Simulation summary

Within DFT (r2SCAN), the (11-20) surface of MoRe7Fe4 (R3m) is found to have a surface energy of 2.92 J m⁻².

Within r2SCAN+U, tetragonal manganese chromium oxide (Mn5CrO6) (P42/mmc, tetragonal) is found to have a density ρ of 4.52 g/cm^3 and a formation energy with respect to competing phases of 61 meV per atom.

Within DFT (r2SCAN), the (01-12) surface of HgNi3O4 (P-3m1) is found to have an ionization potential (IP) of 4.64 eV.

Within DFT (r2SCAN), Mn6IrGa (Fm-3m) (remark: the magnetic order is undecided) is found to have a highest magnetic moment on any atom of 3.84 Bohr magnetons, a saturation magnetic polarisation J_s of 0.66 T, an absolute value of the spin polarization at E_F of 4 % and an energy gain of the FM state over the most stable alternative spin configuration of -183 meV per magnetic atom.

Within r2SCAN+U, monoclinic AlAsFe6O20Ti4 (C2, monoclinic) is found to have a volume of 12.5 Å³ per atom.

trigonal hafnium carbide (Hf5C2) (P-3m1, trigonal) was studied in DFT (r2SCAN), where its volume equals 17.1 Å³ per atom.

Within r2SCAN+rVV10, rhombohedral GeMoSe5 (R3m, rhombohedral) is found to have a formation energy per atom of -0.12 eV/atom.

trigonal yttrium scandium hafnium selenide (YScHfSe5) (P3m1, trigonal) was studied in r2SCAN+rVV10, where its calculated minimum direct energy gap equals 1.89 eV.